First-principles data

Rb2CuPdF6 in I4/mmm
functional: r²SCAN
net magnetic moment: 0.00 μB/atom